First-principles data

compound & space group & system & functional & remark & result \\
\hline
rhombohedral perovskite BiAlO3 & - & +2.4% uniaxial strain along [11-20], other dimensions held & MS2 & - & calculated lowest direct bandgap 3.064 eV \\
tetragonal LiNbCoAl & P4/nmm & - & PET-OMat-S (machine-learned potential) & - & relative energy vs. F-43m ordering 224.4 meV/atom \\
ZnSnN2 & R3m & started as R3m & r2SCAN+D3(BJ) & - & cell parameter a 3.380 Å; cell length c 16.36 Å; mass density 6.527 g/cm3; average distance from each atom to its closest neighbor 2.037 Å; shortest Sn nearest-neighbor distance 2.013 Å \\
TaPt6Ga & P4/mmm & - & OFR2 & - & electronic DOS in a window of about ±0.4 eV centered on the Fermi energy 0.312 states/eV per atom \\
Ba3Sr3Pb2SbGe3 & C2 & +1% biaxial strain in the (010) plane & r2SCAN & - & electronic DOS in a window of about ±0.4 eV centered on the Fermi energy 0.499 states/eV per atom; total energy per atom referenced to zero strain 1.588 meV/atom; mean in-plane stress (negative in compression) 0.689 GPa \\
tetragonal Ru3CoNi4 & P4/mmm & - & LDA & - & magnetic moment 0.30 μB/atom \\
rhombohedral ScIn2BN4 & R3m & - & r2SCAN & - & effective mass of electrons 0.13 m₀ \\
SnPt3S8 & P-3m1 & - & HSE06+D3(BJ) & doubtful: it includes the strain energy of another functional's geometry & ΔHf -0.52 eV atom⁻¹ \\
CdAsI & P21/m & on the lattice of CdSbI & rMGGAC & - & calculated band-gap energy 0.00 eV \\
monoclinic TiPtTe4 & P2/m & - & SOGGA & - & electronic DOS in a window of about ±0.2 eV centered on the Fermi energy 0.644 states/eV per atom \\
cubic MgZrNi4 & F-43m & - & r2SCAN & - & mean atomic volume 13.1 Å³/atom \\
orthorhombic Gd2Ni8SnGe & Immm & - & HSE06 & - & magnetic moment 1.36 μB/atom \\
tetragonal Y2TaNbSn2 & P-4m2 & - & r2SCAN & - & cell parameter a 4.211 Å; cell length c 8.083 Å; mass density 7.982 g/cm3; average distance from each atom to its closest neighbor 2.980 Å; minimum distance from Ta to its nearest neighbors 2.936 Å; d_max from Ta to its first coordination shell 2.978 Å \\
trigonal Nb4Mo3Ni2 & P-3m1 & - & PBEsol & - & mean atomic volume 15.3 Å³/atom \\
SrZrF6 & Fm-3m & - & HSE06 & doubtful: it includes the strain energy of another functional's geometry & ΔHf -4.04 eV atom⁻¹ \\
orthorhombic PuRuB4 & Cmmm & +3% uniaxial strain along [010], other dimensions held & PBEsol & not the ground state & magnetic moment 0.76 μB/atom \\
TaN & P-62m & +2% uniaxial strain along [1-100] & TM & doubtful: the average over energy may be far from the value at the Fermi level itself, and can even change the other way & electronic DOS in a window of about ±0.2 eV centered on the Fermi energy 0.098 states/eV per atom \\
orthorhombic Pt3CuAl4 & Pmmm & - & PBEsol & - & electronic DOS in a window of about ±0.2 eV centered on the Fermi energy 0.280 states/eV per atom \\
monoclinic Mg8TiSi3O16 & Pm & - & r2SCAN & - & ΔHf -3.12 eV atom⁻¹ \\
Y4Ir7Pb6 & Im-3m & +1% uniaxial strain along [001], other dimensions held & PBEsol & - & electronic DOS in a window of about ±0.4 eV centered on the Fermi energy 0.415 states/eV per atom; total energy per atom referenced to zero strain 1.515 meV/atom; axial stress under uniaxial loading (tensile positive) 2.349 GPa \\
Hf5Te4 & I4/m & +0.5% biaxial strain in the (001) plane & r2SCAN & - & calculated band-gap energy 0.00 eV \\
tetragonal Ca2MoO4 & I4/mmm & - & LDA & doubtful: it includes the strain energy of another functional's geometry & ΔHf -2.96 eV atom⁻¹ \\
monoclinic FeCoPd4Ni10 & C2/m & +1% uniaxial strain along [010] & r2SCAN & - & magnetic moment 0.83 μB/atom \\
Pb2HgSnTeSe3 & Pm & at 6 GPa & optB88-vdW & - & electronic DOS in a window of about ±0.2 eV centered on the Fermi energy 0.197 states/eV per atom \\